First-principles data

crystal; symmetry; case; method; work function [eV]
AgCuSn; I4/mmm; (001) surface, 13.3 Å film; GGA-PBEsol; 4.54